We ran r2SCAN+D3(BJ) on an atomically thin sheet of hexagonal platinum(IV) sulfide in P6_3mc (thickness of 2 layers) and found that its absorptance of the freestanding film at 589 nm is 14.90 % and its absorptance of the freestanding film at 193 nm is 7.306 %.